Computed values

With r2SCAN meta-GGA, we obtain for Cr1 H6 Ti2 in Fm-3m a net magnetic moment of 0.17 μB/atom.